crystal; symmetry; case; functional; remark; result
TaPdCu4; No. 216; neutral vacant Pd site, 24-atom supercell, referenced to the pure elements; r²SCAN+SOC; -; E_f 3.30 eV
Li2BaMnV2O8; No. 147; neutral vacant O site (4-fold site), 42-site supercell; PBEsol; -; "net μ_spin per cell 15 Bohr magnetons; maximum local spin moment 4.043 Bohr magnetons"
CaAgBi; No. 36; neutral vacant Ca site, 24-atom supercell, referenced to the pure elements; LDA; doubtful: it includes the strain energy of another functional's geometry; E_f 2.92 eV
NbRuNiAl; No. 119; -; r2SCAN; -; formation enthalpy -0.49 eV/atom
Sn5C3Ge2; No. 156; neutral vacant Sn site (site 1 of 5), 30-site supercell; r2SCAN; -; N(E) within ~0.4 eV of EF 0.253 states/eV per atom
MgHfNi4; F-43m; neutral Mg vacancy, 24-atom cell, from the pure elements; N12; doubtful: it includes the strain energy of another functional's geometry; E_f 2.08 eV
Mn2Fe4Ni; No. 166; -; PBEsol; -; "a 2.419 angstrom; c lattice constant 41.72 angstrom; mass per unit volume 9.237 g/cm^3; average nearest-neighbor distance 2.383 angstrom; min. internuclear distance 2.374 angstrom"
HfNbCN; No. 156; neutral vacant Hf site (next to 6 N), 32-atom supercell, referenced to the pure elements; PBEsol; -; E_f 4.03 eV
Zn3Al3Ga2; R-3m; -; HISS; doubtful: it relaxed to a cell whose proportions differ from the given one's by over 8%; mean atomic volume 15.9 A^3/atom
Co3Al3Si4; No. 229; Sn atom occupying an Al lattice site, 1 out of 12; r2SCAN; -; "a 8.075 angstrom; average distance from the dopant site to its 4 nearest neighbors 2.467 angstrom; ΔV/V (per-atom volumes) 1.428 %"
A15 Mo3Ge; No. 223; -; TPSS; -; N(E) within ~0.4 eV of EF 0.502 states/eV per atom
C15 TaV2; -; Co atom occupying a vanadium lattice site, 1 out of 16; HISS; -; N(E) within ~0.4 eV of EF 0.489 states/eV per atom